compound & space group & case & method & result \\
\hline
ScHf3C2S2 & P3m1 & (11-20) surface, 5.0 Å film & hybrid DFT (HSE06) & calculated VBM–CBM gap 0.00 eV \\
SrAu3Sn2 & C2/m & - & DFT-PBEsol & bulk modulus K 75 GPa \\
RaSrBr4 & R-3m & neutral missing Br atom (4-fold site), 24-atom supercell & TASK & total magnetization of the cell 0.998 μB; largest on-site spin moment 0.025 μB \\
TiVZn6 & P-6m2 & - & r2SCAN+D3(BJ) & density of states N(E) averaged over approximately E_F ± 0.4 eV 0.561 states/eV per atom \\